DFT results

a free-standing (111) slab of polar orthorhombic (Pca21) HfO2 with 5 cation layers (polar axis c, at -3% biaxial strain, with 1 × (OH⁻ added on the positive face and H⁺ added on the negative face) per 42 Å² cell) was studied in PBEsol on r2SCAN+rVV10 geometries (remark: not checked against measurements), where its surface energy (mean of both faces, relative to the equally strained crystal and free H2O at 0 K) equals 0.80 J/m², its energy relative to the bulk monoclinic (P21/c) phase without strain and free H2O at 0 K equals 354.3 meV per cation and its energy of the equally strained crystal that it was cut from relative to the bulk monoclinic (P21/c) phase without strain equals 143.3 meV per cation.
Within one-shot HSE06 on r2SCAN+rVV10 orbitals and geometries, a free-standing (011) slab of polar orthorhombic (Pca21) ZrO2 with 6 cation layers (polar axis c, with 1 × (OH⁻ added on the positive face and H⁺ added on the negative face) per 38 Å² cell) (remark: not checked against measurements) is found to have a surface energy (mean of both faces, relative to the crystal and free H2O at 0 K) of 1.05 J/m², an energy relative to the bulk monoclinic (P21/c) phase and free H2O at 0 K of 476.6 meV per cation and an energy of the crystal that it was cut from relative to the bulk monoclinic (P21/c) phase of 62.4 meV per cation.